{"compound": "oxygen vacancy complexed with 2 F in the vicinity of the interface of amorphous Al2O3 with bixbyite-type In2O3(001)", "system": "0.0 Å past interface 1 into the bixbyite In2O3", "method": "r2SCAN", "remark": "one site in one model; not checked against measurements", "binding energy (positive if bound) relative to 2 separate atoms of interstitial F 7.2 Å into the bixbyite In2O3 (Fermi level at the VBM of bixbyite In2O3) [eV]": 5.82}